[r²SCAN] Pd0.75Pt0.25Si (Pnma), random-alloy phase: E_f = -0.56 eV/atom
[r²SCAN+rVV10] HgUO2(TeO3)2 (C2/m): E_f = -1.74 eV/atom
[r²SCAN] Al0.75Zr0.25B2 (P6/mmm), random-alloy phase: E_f = -0.23 eV/atom
[r²SCAN] Ga0.867Ir0.133As (F-43m), random-alloy phase: E_f = -0.33 eV/atom